Computed values

Compound  Case  Method  Remark  Surface stress along the cell's 5.21 Å edge (positive if tensile) [N/m]  Surface stress perpendicular to the cell's 5.21 Å edge (positive if tensile) [N/m]  Magnitude of the shear surface stress along the cell's 5.21 Å edge [N/m]
vacuum-separated HfO2 (001) slab containing 5 cation planes and constructed from the antipolar orthorhombic structure (space group Pbca)  indices in the a, b, c = 10.0, 5.2, 5.0 Å setting, adsorbate-free  r2SCAN+rVV10  not checked against measurements  -1.15  1.40  0.01
substrate-free Hf0.5Zr0.5O2 film 4 cation layers thick, cut parallel to the (110) plane of the non-polar Pbcn crystal  indices defined for lattice constants 5.0, 5.7, 5.2 Å, hafnium and zirconium occupying alternate planes, nothing adsorbed  r2SCAN+rVV10  not checked against measurements  -2.89  -0.25  0.49